Computed values

monoclinic hafnium dioxide, niobium-silicon pair (Nb(Hf)–Si(Hf)), charge -2, spin 1/2, about C1 symmetry, nucleus: Si with 3 O at 1.65 to 1.70 Å, part of the defect, 3.71 Å from the atom with the most spin / hybrid DFT (HSE06) (remark: may be spin-contaminated) / net spin within the atom's Voronoi cell -0.602 electrons / integrated s spin density inside the atomic PAW sphere -0.179 electrons / p-projected spin magnetization within the atom's PAW sphere -0.173 electrons / d contribution to the site's PAW-sphere spin magnetisation -0.006 electrons